DFT results

Compound & System & Theory & Remark & Result \\
\hline
amorphous HfO$_{2}$ with 6.7 OH/nm² & reaction O-H* + Hf(NMe2)4 → O-Hf(NMe2)3* + HNMe2 (Hf(NMe2)4 = tetrakis(dimethylamido)hafnium) at a full inhibitor layer of butanoic acid (bound by nPrCOOH + OH* → C4H7O2* + H2O; 5.0 per nm²), less one molecule per cell,, 10 Pa gas pressure, 1.19 nm² cell & transition-state theory on optB88-vdW//r²SCAN+rVV10 & not checked against measurements; a surface atom is drawn up, over an unknown barrier; an unconfirmed saddle; one patch of a glass that a learned potential made; the top may be a constrained point on the way into the layer; with estimated vibrations & Arrhenius activation energy of the reaction from the adsorbed state (250 °C) 1.22 eV; log10 of the rate constant of the reaction from the adsorbed state in s⁻¹ (250 °C) -2.5; log10 of the reverse rate constant in s⁻¹ (250 °C) 5.6; log10 of the reaction probability per collision (250 °C) -11.7 \\
clean Mo(110) & reaction [C6H12BO2]* + MoCl5 → Cl* + [C6H12BO2]MoCl4* at a full inhibitor layer of pinacolborane (bound by HBpin → BC6H12O2* + ½ H2; 2.6 per nm²), 10 Pa gas pressure, 1.54 nm² cell & transition-state theory on optB88-vdW//r²SCAN+rVV10 & not checked against measurements; each molecule is taken to wait as the bound ion; from a constrained structure, not a true saddle; the adsorbed precursor is ionized, so this holds only at about one per cell; the top is only an upper limit; the top may be a constrained point on the way into the layer; with estimated vibrations & Arrhenius activation energy of the reaction from the adsorbed state (400 °C) 1.44 eV; log10 of the rate constant of the reaction from the adsorbed state in s⁻¹ (400 °C) 1.6 \\
a-WO$_{3}$ with 4.1 OH/nm² (W native oxide model) & reaction C6H11O* + H2O → C6H12O + OH* at a full inhibitor layer of 3-hexyne (bound by hexyne + H* → C6H11*; 2.7 per nm²), 10 Pa gas pressure, 1.46 nm² cell & transition-state theory on r²SCAN+rVV10 & this method missed its lab check on layers' densities and losses; one patch of a glass that a learned potential made & Arrhenius activation energy of the reaction from the adsorbed state (250 °C) 1.49 eV; log10 of the prefactor of the reaction from the adsorbed state in s⁻¹ (250 °C) 11.1; log10 of the rate constant of the reaction from the adsorbed state in s⁻¹ (250 °C) -3.2; log10 of the reverse rate constant in s⁻¹ (250 °C) 2.2; log10 of the reaction probability per collision (250 °C) -15.3 \\
amorphous SiO2 with 4.1 OH per nm² & reaction O-H* + GaCl3 → O-GaCl2* + HCl at a full inhibitor layer of (dimethylamino)trimethylsilane (bound by SiMe3(NMe2) + H* → SiC3H9* + C2H7N; 2.8 per nm²), less one molecule per cell,, 1.45 nm² cell, gas at 10 Pa & transition-state theory on r²SCAN+rVV10 & not checked against measurements; one patch of a glass that a learned potential made; the slab has a lower form; with estimated vibrations & Arrhenius activation energy of the reaction from the adsorbed state (250 °C) 0.80 eV; log10 of the prefactor of the reaction from the adsorbed state in s⁻¹ (250 °C) 13.1; log10 of the rate constant of the reaction from the adsorbed state in s⁻¹ (250 °C) 5.4; log10 of the reverse rate constant in s⁻¹ (250 °C) 9.6; Arrhenius activation energy of desorption of the gaseous product (250 °C) 0.38 eV; log10 of the prefactor of desorption of the gaseous product in s⁻¹ (250 °C) 15.5 \\
clean Ru(0001) & reaction HfCl4 → HfCl4* (between the inhibitors) at a full inhibitor layer of butyltrihydroxysilane (bound by Si(nBu)(OH)3 → SiC4H11O3* + ½ H2; 5.1 per nm²), less one molecule per cell,, 10 Pa gas pressure, 1.57 nm² cell & transition-state theory on rev-vdW-DF2//r²SCAN+rVV10 & not checked against measurements; from a constrained structure, not a true saddle; the reference layer relaxed to a lower form; the top may be a constrained point on the way into the layer; with estimated vibrations & Arrhenius activation energy of the reaction from the adsorbed state (250 °C) 0.93 eV; log10 of the rate constant of the reaction from the adsorbed state in s⁻¹ (250 °C) 3.4; log10 of the reverse rate constant in s⁻¹ (250 °C) -5.9; log10 of the reaction probability per collision (250 °C) -10.8 \\
bare TiN(100) & reaction C2H5* + H2 → C2H6 + H* at a full inhibitor layer of iodoethane (bound by EtI → C2H5* + I*; 1.7 per nm²), 1.78 nm² cell, gas at 10 Pa & transition-state theory on rev-vdW-DF2//r²SCAN+rVV10 & r2SCAN+rVV10 missed its lab check on layers' densities and losses & Arrhenius activation energy of the reaction from the adsorbed state (250 °C) 0.61 eV; log10 of the rate constant of the reaction from the adsorbed state in s⁻¹ (250 °C) 6.0; log10 of the reverse rate constant in s⁻¹ (250 °C) 3.8; Arrhenius activation energy of desorption of the gaseous product (250 °C) 0.37 eV; log10 of the rate constant of desorption of the gaseous product in s⁻¹ (250 °C) 11.8; log10 of the reaction probability per collision (250 °C) -7.6 \\
amorphous Si$_{3}$N$_{4}$ with surface densities of 4.3 NH$_{2}$ and 4.3 NH per nm² & reaction [C8H18O3P]* + Mo(CO)6 → [C8H18O3P]Mo(CO)5* + CO at a full inhibitor layer of octylphosphonic acid (bound by OctPO3H2 + NH2* → PC8H18O3* + NH3; 4.3 per nm²), 10 Pa gas pressure, 1.16 nm² cell & transition-state theory on optB88-vdW//r²SCAN+rVV10 & not checked against measurements; from a constrained structure, not a true saddle; its edge-sharing tetrahedra may be unusually reactive; one patch of a glass that a learned potential made; the slab has a lower form; with estimated vibrations & Arrhenius activation energy of the reaction from the adsorbed state (250 °C) 4.55 eV; log10 of the rate constant of the reaction from the adsorbed state in s⁻¹ (250 °C) -31.6; log10 of the reaction probability per collision (250 °C) -43.0 \\
(0001)-oriented 4H-SiC whose topmost Si atoms each carry one chemisorbed H & reaction Si-H* + MoCl5 → Si-Cl* + MoHCl4, 10 Pa gas pressure, 0.98 nm² cell & transition-state theory on r²SCAN+rVV10 & this method missed its lab check on sticking probabilities; on the hexagonally stacked one of this polytype's two terraces & Arrhenius activation energy of the reaction from the adsorbed state (250 °C) 1.42 eV; log10 of the prefactor of the reaction from the adsorbed state in s⁻¹ (250 °C) 11.8; log10 of the rate constant of the reaction from the adsorbed state in s⁻¹ (250 °C) -1.9; log10 of the reverse rate constant in s⁻¹ (250 °C) -5.4; log10 of the reaction probability per collision (250 °C) -16.0 \\
clean W(110) & reaction MoO2Br2 → MoO2Br* + Br* at a full inhibitor layer of (dimethylamino)trimethylsilane (bound by SiMe3(NMe2) → SiC5H14N* + ½ H2; 2.0 per nm²), 10 Pa gas pressure, 1.48 nm² cell & transition-state theory on r²SCAN+rVV10 & not checked against measurements; a higher saddle may lie on the way; with estimated vibrations & Arrhenius activation energy of the reaction from the adsorbed state (400 °C) 0.43 eV; log10 of the prefactor of the reaction from the adsorbed state in s⁻¹ (400 °C) 13.2; log10 of the rate constant of the reaction from the adsorbed state in s⁻¹ (400 °C) 10.0; log10 of the reverse rate constant in s⁻¹ (400 °C) 11.9; log10 of the forward rate per site in s⁻¹, ignoring the reverse reaction (400 °C) 4.1 \\
native cobalt oxide, modelled as wurtzite CoO(0001) with 5.7 bridging OH/nm² & reaction Ru(EtCp)2 → C14H17Ru* + H* (by C-H scission, and then H2O leaves to the gas; Ru(EtCp)2 = bis(ethylcyclopentadienyl)ruthenium) at a full inhibitor layer of 3-hexyne (bound by hexyne + H* → C6H11*; 2.8 per nm²), less one molecule per cell,, 10 Pa gas pressure, 1.40 nm² cell & transition-state theory on r²SCAN+rVV10 & not checked against measurements; with estimated vibrations & Arrhenius activation energy of the reaction from the adsorbed state (250 °C) 1.24 eV; log10 of the prefactor of the reaction from the adsorbed state in s⁻¹ (250 °C) 12.1; log10 of the rate constant of the reaction from the adsorbed state in s⁻¹ (250 °C) 0.1; log10 of the reverse rate constant in s⁻¹ (250 °C) 10.3; Arrhenius activation energy of desorption of the gaseous product (250 °C) 0.96 eV; log10 of the prefactor of desorption of the gaseous product in s⁻¹ (250 °C) 17.1 \\
clean Cu(110) & reaction MoCl5 → MoCl5* (between the inhibitors) at a full inhibitor layer of aniline (bound by aniline → C6H6N* + ½ H2; 3.7 per nm²), 10 Pa gas pressure, 1.08 nm² cell & transition-state theory on r²SCAN+rVV10 & not checked against measurements; each molecule is taken to wait as the bound ion; from a constrained structure, not a true saddle; the adsorbed precursor is ionized, so this holds only at about one per cell; the top may be a constrained point on the way into the layer; with estimated vibrations & Arrhenius activation energy of the reaction from the adsorbed state (400 °C) 0.40 eV; log10 of the prefactor of the reaction from the adsorbed state in s⁻¹ (400 °C) 12.2; log10 of the rate constant of the reaction from the adsorbed state in s⁻¹ (400 °C) 9.2; log10 of the forward rate per site in s⁻¹, ignoring the reverse reaction (400 °C) 4.1 \\
clean Rh(111) & reaction Hf(NMe2)4 → C8H23HfN4* + H* (by C-H scission; Hf(NMe2)4 = tetrakis(dimethylamido)hafnium) at a full inhibitor layer of (dimethylamino)trimethylsilane (bound by SiMe3(NMe2) → SiC5H14N* + ½ H2; 2.0 per nm²), less one molecule per cell,, 10 Pa gas pressure, 0.99 nm² cell & transition-state theory on r²SCAN+rVV10 & not checked against measurements; r2SCAN+rVV10's magnetism here may be an artefact; with estimated vibrations & Arrhenius activation energy of the reaction from the adsorbed state (250 °C) 0.27 eV; log10 of the prefactor of the reaction from the adsorbed state in s⁻¹ (250 °C) 8.5; log10 of the rate constant of the reaction from the adsorbed state in s⁻¹ (250 °C) 5.8; log10 of the reverse rate constant in s⁻¹ (250 °C) 5.9; log10 of the reaction probability per collision (250 °C) -2.2 \\
hydroxylated monoclinic ZrO2(-111), with 4.5 bridging OH per nm² & reaction O-H* + Zr(NMe2)4 → O-Zr(NMe2)3* + HNMe2 (Zr(NMe2)4 = tetrakis(dimethylamido)zirconium) at a full inhibitor layer of butanethiol (bound by BuSH + OH* → C4H9S* + H2O; 3.0 per nm²), less one molecule per cell,, 1.33 nm² cell, gas at 10 Pa & transition-state theory on r²SCAN+rVV10 & not checked against measurements; an unconfirmed saddle; other bonds change too; with estimated vibrations & Arrhenius activation energy of the reaction from the adsorbed state (250 °C) 0.38 eV; log10 of the prefactor of the reaction from the adsorbed state in s⁻¹ (250 °C) 13.1; log10 of the rate constant of the reaction from the adsorbed state in s⁻¹ (250 °C) 9.4; log10 of the reverse rate constant in s⁻¹ (250 °C) 10.7; log10 of the reaction probability per collision (250 °C) -1.8 \\
amorphous Ta$_{2}$O$_{5}$ with adsorbed O-Ru(EtCp)* (OH density 4.7 per nm²) from the reaction of Ru(EtCp)(NC4H4) with O-H* that releases pyrrole (C4H4NH) & reaction Ru(EtCp)* + H2 → RuH* + EtCpH, 10 Pa gas pressure, 1.27 nm² cell & transition-state theory on rev-vdW-DF2//r²SCAN+rVV10 & not checked against measurements; a lower path may exist; one patch of a glass that a learned potential made; the slab has a lower form & Arrhenius activation energy of the reaction from the adsorbed state (250 °C) 1.21 eV; log10 of the rate constant of the reaction from the adsorbed state in s⁻¹ (250 °C) 0.9; log10 of the reverse rate constant in s⁻¹ (250 °C) 4.3; log10 of the forward rate per site in s⁻¹, ignoring the reverse reaction (250 °C) -7.3 \\
amorphous MoO3 with 4.1 OH per nm² (a model of molybdenum's native oxide), carrying the product of Mo(MeCp)(CO)2(NO) → Mo(MeCp)(CO)(NO)* + CO & reaction Mo(MeCp)(CO)(NO)* + H2 → MoH(CO)(NO)* + MeCpH, 10 Pa gas pressure, 1.46 nm² cell & transition-state theory on optB88-vdW//r²SCAN+rVV10 & not checked against measurements; a higher saddle may lie on the way; a lower path may exist; a spin crossing wasn't calculated; one patch of a glass that a learned potential made; the precursor's own reaction is doubtful & Arrhenius activation energy of the reaction from the adsorbed state (250 °C) 1.64 eV; log10 of the rate constant of the reaction from the adsorbed state in s⁻¹ (250 °C) -4.2; log10 of the reverse rate constant in s⁻¹ (250 °C) 3.3; log10 of the reaction probability per collision (250 °C) -17.3 \\
rutile SnO$_{2}$(110) with 4.7 nm⁻² terminal OH and 4.7 nm⁻² bridging OH & reaction O-H* + MoCl5 → O-MoCl4* + HCl, 10 Pa gas pressure, 1.29 nm² cell & transition-state theory on HSE06-D3(BJ)//r²SCAN+rVV10 & r2SCAN+rVV10 missed its lab check on sticking probabilities; includes a surface proton's move; other bonds change too; sensitive to the slab's thickness; the saddle may be that of another motion & Arrhenius activation energy of the reaction from the adsorbed state (250 °C) 0.72 eV; log10 of the rate constant of the reaction from the adsorbed state in s⁻¹ (250 °C) 6.3 \\